DFT results

Crystal & Case & Method & Remark & Result \\
\hline
Ga vacancy decorated with 3 H near the a-HfO₂/a-InGa₃Zn₂O₈ heterointerface & 3.0 Å into the amorphous InGa3Zn2O8 from interface 1 & TASK & one site in one model; includes a wider rearrangement of the stack; the same calculation in HSE06 missed its lab check & ε(+3/0) − E_VBM, a-InGa₃Zn₂O₈ 0.61 eV \\
H-decorated O vacancy near the interface of amorphous Al₂O₃ on amorphous InGa₃Zn₂O₈ & 4.9 Å into the amorphous InGa3Zn2O8 from interface 1 & TASK & one site in one model; a metastable level in HSE06; the glass itself may hold the carrier; the passivant doesn't stay bonded at the defect; includes a wider rearrangement of the stack; its depth differs with its charge; the same calculation in HSE06 missed its lab check & ε(+3/+2) − E_VBM, a-InGa₃Zn₂O₈ 2.71 eV \\